Compound & Theory & Remark & Result \\
\hline
tetragonal Ba$_2$ZrO$_4$(001)/tetragonal SnO$_2$(100) stack, coincidence cell 2 & r2SCAN+rVV10 & - & work of separation 0.492 J/m²; shortest distance across 2.71 Å; interface dipole -1.86 eV \\
cubic SrMg(110)/tetragonal PbTiO$_3$(100) stack & r2SCAN+rVV10 & - & shortest distance across 2.03 Å; interface dipole -0.513 eV \\
C2/m NbTe2(20-1) on P63mc CdS(11-20) & r2SCAN+rVV10 & - & shortest distance across 3.27 Å; interface dipole -0.397 eV \\
bilayer with WTeS on top of phosphorene & r2SCAN+rVV10 with HSE06 band edges & - & electron barrier from the lower sheet into the upper -0.542 eV \\
fcc Pt(100) on top of tetragonal SrMoO$_4$(001) & r2SCAN+rVV10 with HSE06 band edges & this method failed a lab check: a barrier's change between two metals on one substrate & electron barrier 1.39 eV; hole barrier 3.80 eV \\
rhombohedral ZnTiO$_3$(10$\bar{1}$4)/hexagonal AlN(10$\bar{1}$0) stack & r2SCAN+rVV10 & - & work of separation 1.99 J/m²; shortest distance across 1.75 Å; interface dipole 0.645 eV \\
I4/mmm Ca2ZnN2(001) on P63/mmc MoTe2(0001) & r2SCAN+rVV10 with HSE06 band edges & - & valence offset (film less substrate) 0.499 eV; conduction offset (film less substrate) 0.890 eV \\
Imma BaAg2(011) on P21/m ZrTe3(001) & r2SCAN+rVV10 & - & work of separation 1.19 J/m²; shortest distance across 3.18 Å; contact potential -2.66 eV \\